First-principles data

DFT-HSE06 run on K3As [No. 194], cell parameters taken from K3P finished: average nearest-neighbor distance = 3.310 Å, As-site bond length averaged over the 11 nearest neighbours = 3.520 Å
DFT-r2SCAN run on wurtzite SiC, [11-20]–[1-100] shear strain: +1.2% finished: average nearest-neighbor distance = 1.878 Å, minimum first-shell distance around Si = 1.878 Å, distance from silicon to the furthest atom in its first coordination sphere = 1.897 Å
DFT-r2SCAN run on CaLuGaSi [Amm2], on the lattice of CaLaGaSi finished: average nearest-neighbor distance = 2.867 Å, Lu-site bond length averaged over the 7 nearest neighbours = 3.165 Å
DFT-r2SCAN run on Sr2NF [No. 166], cell parameters taken from Ba2NF finished: average nearest-neighbor distance = 2.771 Å, Sr-site bond length averaged over the 6 nearest neighbours = 2.850 Å